Task: estimate the DD-r2SCANH result for C10H10Cl2CdN6O2 (space group No. 2).
Answer: calculated smallest direct gap 5.510 eV

Task: estimate the vdW-DF3-opt1 result for GaN (space group Fmm2).
Answer: calculated smallest direct gap 1.727 eV
When GaN (wurtzite, P63mc) is measured, the band gap is 3.42 eV.

Task: estimate the M08-SO result for Ga2Al3BAs6 (space group Cm) (+1.2% biaxial strain in the (010) plane).
Answer: calculated smallest direct gap 3.366 eV

Q: What does HSE06 give for PbSrTi2O6 (space group P4/mmm) (at 2 GPa)?
A: The calculated smallest direct gap is 3.391 eV.